| Formula | Space group | Functional | Result |
|---|---|---|---|
| Cu5Sc5O13 | P1 | r2SCAN shifted to the HSE06 gap | 589 nm refractive index for polarization 35° off the c-axis 2.09; refractive index n at 18° from [100] (λ = 589 nm) 2.12; principal refractive index at 589 nm approximately along b* 2.61 |
| VCr3 | Cmcm | r2SCAN | magnetic moment at the V site -1.35 μ_B |